{"formula": "Co2Ga3", "sg": "P-4c2", "case": "on the lattice of Co2Sn3", "xc": "PBEsol", "remark": "doubtful", "net magnetic moment [μB/atom]": 0.08}
{"formula": "ReMoS2Te2", "sg": "Imm2", "case": "biaxially strained by +0.8% in the (001) plane", "xc": "r2SCAN", "volume [Å³/atom]": 22.3}
{"formula": "Mo3Ta2V2", "sg": "C2/m", "xc": "PET-MAD-S 1.6 (machine-learned potential)", "shear modulus (Hill average) [GPa]": 75.56, "Young's modulus (Hill average) [GPa]": 199.0, "Poisson's ratio (Hill average)": 0.317, "longitudinal speed of sound in a polycrystal [km/s]": 4.989, "transverse speed of sound in a polycrystal [km/s]": 2.585, "elastic Debye temperature [K]": 343.5}
{"formula": "C12H6N2O2S", "sg": "P21/c", "xc": "rVV10", "mean electron effective mass [m_e]": 4.93}
{"formula": "Al4InPAs4", "sg": "R3m", "xc": "SCAN", "mean electron effective mass [m_e]": 0.34}
{"formula": "Al3Np", "sg": "Pm-3m", "case": "+4.5% axial strain along [110] at fixed cross-section", "xc": "r2SCAN", "remark": "not the ground state", "net magnetic moment [μB/atom]": 0.99}
{"formula": "AlPtW6", "sg": "P4/mmm", "xc": "r2SCAN", "density [g/cm³]": 17.65, "mean distance to the nearest neighbour [Å]": 2.733, "lattice constant a [Å]": 4.195, "lattice constant c [Å]": 7.082, "mean distance from the Al site to its 12 nearest neighbours [Å]": 2.803}
{"formula": "Cd6SSe2Te3", "sg": "Pmm2", "xc": "r²SCANh", "theoretical smallest direct gap [eV]": 1.497}
{"formula": "In4ZnP4Se", "sg": "R3m", "case": "biaxially strained by +1.6% in the (0001) plane", "xc": "r2SCAN", "mean electron effective mass [m_e]": 0.08}
{"formula": "AlAg2", "sg": "Cmmm", "case": "+1% axial strain along [010] at fixed cross-section", "xc": "r2SCAN", "theoretical band gap [eV]": 0.00}
{"formula": "ZnRh5Co4", "sg": "P4/mmm", "case": "[100] axis strained uniaxially by +1%", "xc": "PBEsol", "lattice constant c [Å]": 17.62, "density [g/cm³]": 10.97, "mean distance to the nearest neighbour [Å]": 2.545, "shortest distance from Co to its first shell of neighbours [Å]": 2.519, "longest distance from Co to its first shell of neighbours [Å]": 2.660, "mean transverse strain [%]": -0.252}
{"formula": "Sn4VTe10", "sg": "P-3m1", "case": "[11-20] axis strained uniaxially by -1%", "xc": "HISS", "theoretical band gap [eV]": 0.00}